Simulation summary

crystal; system; method; remark; result
bare monoclinic-phase HfO2 (001) substrate; Ta atom (bonded to 5 Cl, and to O of the surface) of intact adsorbed TaCl5, coverage 0.95 per nm²; r2SCAN+rVV10; "the surface is metastable, as it has a lower form; at best metastable, as a reacted form is lower"; "shortest bond length Ta-Cl 2.31 Å; longest bond length Ta-Cl 2.49 Å; bond length Ta-O (to the surface) 1.88 Å; height above the adsorbate-free surface's top heavy atom 1.6 Å"
clean Si0.5Ge0.5(100)-p(2×2) with buckled dimers; Ta atom (bonded to 5 Cl, and to Ge of the surface) of intact adsorbed TaCl5, coverage 0.82 per nm²; r2SCAN+rVV10; "one random arrangement of the alloy; partly dissociated, with a bond stretched by over 18%"; "shortest bond length Ta-Cl 2.25 Å; longest bond length Ta-Cl 2.84 Å; bond length Ta-Ge (to the surface) 2.73 Å; height above the adsorbate-free surface's top heavy atom 2.3 Å"